DFT (PBEsol) gives NiBeZn$_{2}$S$_{4}$ [I$\bar{4}$2m, No. 121] an atomic volume of 17.2 Å3/atom.
r2SCAN meta-GGA gives Ba2TcSe4 [I4/mmm] an atomic volume of 28.1 Å3/atom.